Computed values

1. Mg$_{3}$CdS$_{2}$Se$_{2}$ (space group No. 156), at 8 GPa: HSE06 calculated bandgap energy 2.9 eV
2. TaAl2 (space group P6222): LDA (VWN) calculated bandgap energy 0.0 eV
3. Mg$_{2}$Hg$_{2}$S$_{3}$Se (space group No. 156): r²SCAN calculated bandgap energy 0.5 eV
4. RbYOTe (space group Pmm2), -1.5% biaxial strain in the (001) plane: LDA calculated bandgap energy 0.0 eV
5. Li2NbBiO6 (space group R3), +1.2% biaxial strain in the (0001) plane: TPSS calculated bandgap energy 0.2 eV
6. TaNbO5 (space group Pm), at 1.5 GPa: r²SCAN calculated bandgap energy 2.2 eV
7. GaInSe$_{2}$, ultrathin sheet, +0.75% biaxial strain in its plane: PBE0@PBE calculated bandgap energy 2.8 eV
8. Mg2Cd2S3Se (space group Cmmm), +1% biaxial strain in the (010) plane: HSE03 calculated bandgap energy 0.7 eV
9. ZrHfSrBaO$_{6}$ (space group No. 216), +2% biaxial strain in the (001) plane: HSE06@PBE calculated bandgap energy 5.1 eV
10. In$_{6}$AsSb$_{5}$ (space group No. 156), +1% biaxial strain in the (0001) plane: r²SCAN (remark: doubtful: the gap is so narrow that the bands may be crossed or inverted) calculated bandgap energy 0.0 eV
11. ZrCl2, sheet: r²SCAN calculated bandgap energy 0.8 eV
12. TaBiSr$_{2}$O$_{6}$ (space group No. 25): rev-vdW-DF2 calculated bandgap energy 1.8 eV
13. InCuKS$_{3}$ (space group No. 44): PBE calculated bandgap energy 0.0 eV
14. SrHfO3 (space group Imma), +1% uniaxial strain along [100], other dimensions held: AM05 calculated bandgap energy 3.9 eV; vs expt.: unstrained SrHfO3 (cubic perovskite, Pm-3m): band gap = 6.1 eV
15. AlInPSb (space group No. 25), +2% biaxial strain in the (001) plane: HSE06 calculated bandgap energy 0.8 eV
16. Sn$_{2}$Ni$_{3}$Au$_{2}$ (space group No. 8), -0.8% uniaxial strain along [010]: PBE calculated bandgap energy 0.0 eV